Calculated properties

third transition state in the aqueous cleavage of the Si-O bond of Si(OH)3-OAl(OH)2(H2O) (a cluster model of a silicate of Al) by HF with H3O⁺, 3 further explicit waters, etchant at 1 mol/L, its parts already together, associative path; at this point: Si-O breaks
functional: ωB97M-V/SMD//B3LYP-D4
Wiberg bond order (WBO) of the silicon–oxygen bond to the leaving group: 0.05

bixbyite In2O3 (space group Ia-3), Al on In's site next to Si on In's site, charge +1, C1 symmetry, local vibrational mode: the highest of 8 found about its light atoms, mainly a stretch of O-Si
functional: HSE06 at r²SCAN's lattice
remark: its lab check passed, but had no case like this; the structure may be metastable in r2SCAN; the defect has a further local mode, which wasn't calculated
harmonic wavenumber: 815 cm^-1

Zn_3/GaN(10-10) (clean surface), lowest-energy structure lying parallel to the surface
functional: r²SCAN+rVV10
remark: the flat form isn't level
shortest intracluster Zn–Zn distance: 2.46 Å
d_min to surface N: 1.96 Å
Bader charge transfer from the cluster to the support (positive when the cluster loses electrons): 0.80 e
cluster net spin magnetic moment from Hirshfeld analysis: 0.0 μB
E_adh (vs. isolated cluster at its as-adsorbed geometry, positive if bound): 3.64 eV

Si₂=N• dangling bond with added H near the polar-face Si3N4/GaN interface, depth 5.3 Å in a-Si3N4 from interface 1 with the Ga face (0001) of GaN
functional: HISS
remark: one site in one model; a lower structure may be missing; not checked against measurements
binding energy with respect to free atomic hydrogen for a mid-gap Fermi level in GaN (positive means favourable): 4.35 eV
energy cost of removing the bound H as a free atom with EF at the conduction band edge of GaN: 2.82 eV

the aqueous cleavage of the Ge-Ge bond of Ge(GeH3)2(OH)-GeH3 (a cluster model of germanium) by NH2O⁻, 3 further explicit waters, etchant at 1 mol/L, associative path
functional: ωB97M-V/SMD//B3LYP-D4
remark: this method missed its lab check; ωB97M-V's barriers for Ge and SiGe are far above those from measured etch rates
free energy of activation ΔG_act (25 °C, max. rise from reactants or any prior minimum): 78.9 kJ mol⁻¹
log10 of the Eyring rate constant per bond (s⁻¹) at 25 °C and 1 M etchant: -1.0
decimal logarithm of the second-order Eyring rate coefficient per bond in dm³ mol⁻¹ s⁻¹ at 25 °C and infinite dilution: -1.0

F-modified TiN(100) (N → 3 F, 2.8 per nm²), initially bare, recoil ejection of F from the surface, individual trajectory of fluorine recoiling perpendicularly outward from 2.13 Å below the slab's highest atom, initial kinetic energy 7.93 eV, 4 F–Ti bonds to the surface, 0 K, 0.71 nm² cell
functional: r²SCAN molecular dynamics
remark: the fragment may still share charge with the slab where its flight was stopped
F_restoring on F at t = 6.05 fs: 1.11 eV/Å
F_restoring on F at t = 12.34 fs: 2.27 eV/Å
F_restoring on F at t = 17.98 fs: 2.71 eV/Å
F_restoring on F at t = 25.53 fs: 2.30 eV/Å
F_restoring on F at t = 34.14 fs: 1.67 eV/Å
F_restoring on F at t = 43.79 fs: 1.18 eV/Å

amorphous indium gallium oxide with an atomic In:Ga ratio of 1:1, In atom (bonded to 5 O at 2.06 to 2.18 Å), quenched structure 6, no defects
functional: LAK on r²SCAN geometries
remark: such values missed their lab check, which had only other elements; a learned potential made the glass
QCC C_Q for In-115: 415 MHz

polar Pca2₁ phase of ZrO2 with 6.25 cat.% Tm and compensating vacancies on 1.56% of O sites, at zero stress, single quasirandom Zr30Tm2O63 supercell without domain walls, tensor axes: 1 long axis, 3 along P (P = 0 in fluorite)
functional: hybrid DFT (HSE06)
remark: not checked against measurements
stiffness coefficient C11: 337 GPa
stiffness coefficient C22: 390 GPa
stiffness coefficient C33: 389 GPa
stiffness coefficient C23: 129 GPa
stiffness coefficient C13: 102 GPa
stiffness coefficient C12: 134 GPa

bare Si0.5Ge0.5(100), with buckled dimers (p(2×2)), F atom (in F3S; bonded to S; F-S 1.75 Å; one of 2 alike) of reacted SF6 (split into F3S (on Ge), F (on Ge) and 2 × F (on Si)), coverage 0.82 per nm²
functional: r²SCAN+rVV10
remark: one random arrangement of the alloy; other products may be lower
perpendicular height above the outermost heavy atom of the adsorbate-free substrate: 0.8 Å

clean monoclinic ZrO2(-111), ordered monolayer of the phosphonic acid C12H24F3O3P (R-PO(OH)2 → RPO3H* + H*, R = 12,12,12-trifluorododecyl, H* on a surface anion)
functional: r²SCAN+rVV10 on rev-vdW-DF2 geometries
remark: not checked against measurements; a small difference, which magnifies errors; at one density or more, a proton has passed between the heads, so the equation gives their average form; at one density or more, protons moved, so the layer isn't quite the equation's product
ΔE per added molecule (2.25 → 4.51 molecules/nm², ΔE < 0 favorable): -2.7 eV

(001)-oriented polar orthorhombic Hf0.5Zr0.5O2 (space group Pca2_1) between short-circuited titanium-terminated TiN(111) electrodes, 8 cation planes thick, ordered alloy, rock-salt TiN strained to fit the film, abrupt single-domain model, polarization counted from cubic fluorite, with 1/2 H added for each outermost cation at its top interface, polarized away from the top interface, at the interface that the polarization points away from
functional: r²SCAN+rVV10
remark: not checked against measurements; the film became distorted at an interface
Zr(film)–Ti(electrode) contacts per unit interface area: 12.6 per nm²
minimum Zr(film)–Ti(electrode) interatomic distance d_min: 2.82 Å
mean interfacial bond length between film Zr and electrode Ti: 3.41 Å
Hf(film)–Ti(electrode) contacts per unit interface area: 12.6 per nm²
minimum Hf(film)–Ti(electrode) interatomic distance d_min: 2.99 Å
mean interfacial bond length between film Hf and electrode Ti: 3.44 Å

amorphous In-Ga-Zn oxide (In:Ga:Zn = 3:2:1), O atom (bonded to 2 In and 2 Ga at 1.94 to 2.46 Å), defect-free, quenched sample 3
functional: r²SCAN with semicore states
remark: such values missed their lab check; a learned potential made the glass
¹⁷O quadrupole coupling constant (C_Q): 4.90 MHz

a Ga vacancy near the interface of Si3N4 on the polar faces of Al0.25Ga0.75N, 3.9 Å into the Al0.25Ga0.75N from interface 2, the N face, (000-1), of Al0.25Ga0.75N against Si3N4, at a site bonded to 4 N
functional: TASK
remark: one site in one model; the defect moves or rebonds away from this site; the same calculation in HSE06 missed its lab check
Fermi level position above the Al0.25Ga0.75N VBM where the stable charge state changes between +3 and +1: 0.23 eV

silicon, pair made of N in an interstitial position and a substitutional C dopant, spin state with total moment 1 μB for defect charge 0 and 0 μB for defect charge -1
functional: DD-r²SCAN
(0/-1) defect level above the top of the valence band: 0.98 eV
(0/-1) defect level below the bottom of the conduction band: 0.17 eV

amorphous In-Ga-Zn-O (In:Ga:Zn = 2:1:1), O atom (neighbours Ga at 1.97 Å (which has 4 O), Ga at 1.99 Å (4 O), Zn at 2.11 Å (4 O), In at 2.30 Å (6 O); 2.21 Å from the defect) at an O vacancy (charge +2; the missing O was bonded to 1 In, 1 Ga and 1 Zn; nearest metals Ga at 2.1 Å, Zn at 2.1 Å, In at 2.3 Å, In at 3.7 Å and In at 3.8 Å), broadened by 1 eV, energy scale aligned to the experimental peak of ZnO
functional: r²SCAN with half a core hole
remark: such values missed their lab check; a learned potential made the glass
O K-edge XANES onset energy at σ = 0.25 Mb: 531.98 eV
center of mass of the O K-edge XAS spectrum between 528 and 548 eV: 538.66 eV
energy position of peak 1 of 3 in the O K-edge X-ray absorption near-edge structure: 534.5 eV
energy position of oxygen K-edge XANES peak 2 of 3: 538.1 eV
O K-edge XANES peak position (peak 3 of 3): 543.4 eV

silicon carbodiimide nitride (space group Aea2, orthorhombic), Mn replacing Si
functional: hybrid DFT (HSE06)
remark: this method missed its lab check on levels
no-phonon line energy for hole trapping by the defect in charge state -2: 3.03 eV
structural relaxation energy after a defect of charge -2 captures a hole: 0.93 eV
average vibrational quantum for hole capture by a center of charge -2: 93 meV
classical hole capture barrier (q = -2): 1.19 eV
PL peak position for radiative hole capture by the -2 charge state: 2.10 eV
emission bandwidth at 300 K for hole capture by a center of charge -2: 0.71 eV

OH-terminated α-cristobalite SiO2(101) with 4.9 OH nm⁻² as single silanols, reaction O-SiCl3* + H2 → O-SiHCl2* + HCl (co-reactant's ligand exchange; following O-H* + SiCl4 → O-SiCl3* + HCl; the grafted Si is bonded to one O of the surface), lateral cell size 1.63 nm²
functional: rev-vdW-DF2//r²SCAN+rVV10
remark: r2SCAN+rVV10 missed its lab check on barriers
barrier height ΔE‡ referenced to the adsorbed reactant state: 2.16 eV
E(TS) − E(separated reactants): 2.09 eV
transition-state energy relative to the adsorbed products: 1.40 eV
largest energy rise from any state to any later state along the reaction coordinate, including product desorption: 2.16 eV

the reaction Ru(tmm)(CO)3* → Ru(tmm)(CO)2* + CO* on Ru(10-15) precovered with 8.9 NH per nm², 1.69 nm² cell, tmm: trimethylenemethane
functional: harmonic transition-state theory on rev-vdW-DF2
remark: this method missed its lab check on clean surfaces' barriers; may be too fast, as any rise to the separated fragments isn't counted
log10 k_fwd (s⁻¹) at 200 °C: 11.4
log10 k_fwd (s⁻¹) at 300 °C: 11.7
log10 k_fwd (s⁻¹) at 400 °C: 11.8
log₁₀ of the reaction probability per gas-surface collision at 300 °C, without blocking by the layer: 0.0

Si2H6 adsorbed on (112)-oriented, Si-terminated tetragonal MoSi2 after prior adsorption of 4.8 Cl atoms/nm², lateral cell area: 1.24 nm²
functional: r²SCAN+rVV10//rev-vdW-DF2
remark: the same calculation in rev-vdW-DF2 missed its lab check on clean surfaces
energy of adsorption (negative = exothermic): -0.33 eV
change in adsorption energy relative to the clean surface (positive = weaker binding): 0.05 eV

β-Si3N4 (space group P63/m), Tc on Si's site, charge +2, spin 1/2, about Cs symmetry, nucleus: N with 2 Si at 1.78 to 1.81 Å and 1 Tc at 1.82 Å, 1.82 Å from the atom with the most spin, mean of 2 alike
functional: DD-PBE0 on HSE06 geometries
isotropic hyperfine parameter A_iso of ¹⁴N: -4.06 MHz
¹⁴N anisotropic hyperfine constant b (A∥ = a + 2b): 1.98 MHz
¹⁴N quadrupole coupling constant e²qQ/h: 0.85 MHz
Voronoi spin population of the atom: 0.005 electrons

cubic diamond (carbon), pair made of a native C interstitial and a substitutional Sn dopant, charge -1, Cs symmetry, local vibrational mode: the 2nd highest of 5 found about its light atoms
functional: DFT (r2SCAN)
remark: the defect has a further local mode, which wasn't calculated
¹²C→¹³C isotope shift of the harmonic frequency for the defect's C atom: -33.6 cm^-1

rutile tin dioxide, Ni replacing Sn, charge -2, spin 1, about D2h symmetry, nucleus: Ni with 6 O at 2.08 to 2.09 Å, part of the defect and with the most spin
functional: r²SCAN on HSE06 geometries
remark: not checked against measurements
NQCC of ⁶¹Ni: -3.76 MHz

elementary step H2O* → OH* + H* on Cl-covered Mo(110) with 5.3 preadsorbed Cl atoms per nm², lateral cell area: 1.12 nm²
functional: rev-vdW-DF2
remark: this method missed its lab check on clean surfaces' barriers
activation energy from the adsorbed reactant: 0.75 eV
ETS − E(separately adsorbed products): 1.81 eV
ETS(covered) − ETS(clean), both relative to the gas phase: 0.46 eV

amorphous In-Ga-Zn-O (In:Ga:Zn = 5:1:3), O atom (bonded to 2 In and 1 Ga; 2.75 Å from the defect) at an O vacancy holding one H (charge +1; as H on metal; the missing O was bonded to 1 In, 1 Ga and 1 Zn; nearest metals Ga at 1.7 Å, Zn at 1.8 Å, In at 2.3 Å, Zn at 3.4 Å and In at 3.5 Å)
functional: HSE06 on r²SCAN geometries
remark: such values missed their lab check; a learned potential made the glass
¹⁷O quadrupole coupling constant (C_Q): 5.63 MHz

HNMe2 adsorbed on fluorinated hexagonal La2O3(0001), with 15.0 F per nm², molecular adsorbate, areal density 0.83 nm⁻²
functional: RPBE-D3//r²SCAN+rVV10
remark: not checked against measurements; one of several forms of this termination; the surface is metastable, as it has a lower form
adsorption energy, defined as E(adsorbate/surface) − E(surface) − E(free adsorbate): -1.01 eV

AlN(0001) slab with F at three per four uppermost Al atoms, after 1.0 N per nm² were each swapped for 3 F, A = 1.00 nm² per surface cell
functional: r²SCAN+rVV10
remark: a rebuilt layer, which a real surface needn't reach; from a provisional projection; the polar slab has an unscreened field
average F–Al ICOHP of added F bonded to 1 Al: -7.50 eV
mean F-Al bond order (ICOBI) for added F bonded to 1 Al: 0.60

monoclinic HfO2 (space group P21/c), Ca on Hf's site next to a vacancy of O, on the O site with 3 Hf neighbours at a mean 2.08 Å, net spin 0 μB at charge 0 and 1 μB at charge -1, in a metastable form at charge -1
functional: DFT (r2SCAN)
remark: the host also self-traps holes; such barriers missed their lab check, and real ones can be far lower
classical hole capture barrier at charge -1 from the configuration coordinate diagram: 1.30 eV
Marcus activation energy for hole capture by the defect in charge state -1: 1.05 eV

the reaction BH2OC(CH3)(CHC(CH3)(O))* → acac* + BH2* on Ni(111), acac: acetylacetonate
functional: rev-vdW-DF2
remark: this method missed its lab check; a lower, chelated state may have been missed
activation energy from the adsorbed reactant: 0.83 eV

amorphous gallium zinc oxide with an atomic Ga:Zn ratio of 1:2, O atom (bonded to 2 Ga and 1 Zn at 1.83 to 2.11 Å), quenched structure 5, no defects
functional: LAK on r²SCAN geometries
remark: such values missed their lab check; a learned potential made the glass
¹⁷O quadrupole coupling constant (C_Q): 4.29 MHz

clean Al(110) surface after addition of 4.4 Br/nm², recoil ejection of Br from the surface, kick along the outward normal to the Br atom, which has 1 Br-Al bond to the surface and is outermost, 0.90 nm² cell at 0 K, one trajectory after a recoil of 3.873 eV, the departing fragment being the kicked atoms with any ligands that hung on them, less any that have broken away
functional: r²SCAN molecular dynamics
rise of the departing fragment at 17.29 fs: 0.51 Å
rise of the departing fragment at 38.02 fs: 1.04 Å
rise of the departing fragment at 61.34 fs: 1.53 Å
rise of the departing fragment at 95.81 fs: 2.04 Å
rise of the departing fragment at 149.57 fs: 2.52 Å
rise of the departing fragment at 180.74 fs: 3.02 Å

a-InGaZnO4 terminated by OH at an areal density of 6.9 nm⁻², band of the O-H stretch of hydrogen-bonded OH bonded to In and Zn (one mode per cell) at the reacting site before the step O-H* + AlMe3 → O-AlMe2* + CH4, A_cell = 1.2 nm²
functional: r²SCAN+rVV10
remark: one small patch, and a learned potential made the glass
average interatomic distance in the bonds that stretch: 0.968 Å
Cartesian spring constant between the bonded atoms along the internuclear axis: 47.0 eV/Å²
hydrogen-bonded H···O separation: 2.15 Å

α-alumina (space group R-3c, rhombohedral), In replacing Al, charge-state-specific ground-state geometry
functional: DD-r²SCAN
remark: the supercell may bias an open shell's anisotropy; not checked against measurements
strain derivative of the defect formation energy, dE_f/dε, for biaxial tension in the (001) plane, q = +1, EF at the VBM: -268 meV/%
strain sensitivity of the defect formation energy under [100] uniaxial tensile stress, signed minimum over orientations (q = +1, Fermi level at VBM): -99 meV/%
upper limit over orientations of the formation energy vs. tensile strain slope, uniaxial stress along [100], charge +1, Fermi energy at the valence band edge: -86 meV/%